Computed values

Mg2CdC3N6 [C2/m] | PET-OMat-S (machine-learned potential) | enthalpy of formation: -0.47 eV/atom